DFT results

| formula | system | method | ionization potential [eV] |
|---|---|---|---|
| ordered Sb2Se0.5Te2.5 | two-dimensional (2D) nanosheet | PBE | 4.97 |